DFT results

When the reaction Si-CH3 + HBr → Si-Br + CH4 of one molecule with one Si-CH3 bond in porous low-k organosilicate glass (SiCOH) with two methyl groups per three Si atoms (simulated as Si27C18O45H54) (product of attack on Si (linked to 3 O, 1 C) with C leaving (linked to 3 H, 1 Si, at 110°/110°/112° to the bond), for one representative linkage of 1.84 Å) is calculated with r2SCAN+rVV10 (remark: the glass is a bond-switching model), the Si–Br_mol distance at the attacked Si is 2.20 Å.